At the ωB97M-V//r2SCAN+rVV10 level, a neutral Sc atom on Ga's site in bare GaN(112̄0) (1.14 nm² cell) (remark: r2SCAN+rVV10 missed its lab check) shows a segregation energy from the fifth atomic layer to the top atomic layer (negative if favourable) of -0.66 eV, a segregation energy from the fifth atomic layer to the second atomic layer (negative if favourable) of -0.11 eV, a segregation energy from the fifth atomic layer to the third atomic layer (negative if favourable) of -0.03 eV and a segregation energy from the fifth atomic layer to the fourth atomic layer (negative if favourable) of 0.03 eV.